First-principles data

* (010) Cd2ZnTe3 surface in Cc, no. 9, 20.2 Å film: WC (remark: doubtful: it includes the strain energy of another functional's geometry) surface energy σ 0.32 J/m2
* MoNi8 in I4/mmm, (100) surface, 3.7 Å film: AM05 (remark: doubtful: it includes the strain energy of another functional's geometry) surface energy σ 3.03 J/m2
* (010) Cs2PdAuO4 surface in Amm2, no. 38, 13.0 Å film: HSE06 (remark: doubtful: it includes the strain energy of another functional's geometry) surface energy σ 0.15 J/m2
* (100) Co5Pd2 surface in C2/m, no. 12, 8.4 Å film: PBEsol+SOC (remark: doubtful: it includes the strain energy of another functional's geometry) surface energy σ 2.37 J/m2
* LiBaGaP2 in C2/m, (001) surface, 8.3 Å film: r2SCAN surface energy σ 0.53 J/m2
* Mg4Ag3Sn in R-3m, (11-20) surface, 7.1 Å film: MACE-MPA-0 (machine-learned potential) surface energy σ 0.64 J/m2
* Fe4CoGa in P4/mmm, (110) surface, 8.1 Å film: PBEsol surface energy σ 2.23 J/m2
* (101) RhSn2 surface in I4/mcm, no. 140, 4.2 Å film: r2SCAN+SOC surface energy σ 0.86 J/m2
* (110) Hf5Pd3 surface in P4/mmm, no. 123, 6.9 Å film: HSE06 (remark: doubtful: it includes the strain energy of another functional's geometry) surface energy σ 1.86 J/m2
* (010) In2PAs surface in Pmc21, no. 26, 21.9 Å film: PBEsol surface energy σ 0.49 J/m2
* Sr2Zn3O5 in Immm, (010) surface, 8.4 Å film: LDA (remark: doubtful: it includes the strain energy of another functional's geometry) surface energy σ 1.14 J/m2
* (10-11) EuCd2Sb2 surface in P-3m1, no. 164, 10.7 Å film: HSE06 (remark: doubtful: it includes the strain energy of another functional's geometry) surface energy σ 0.34 J/m2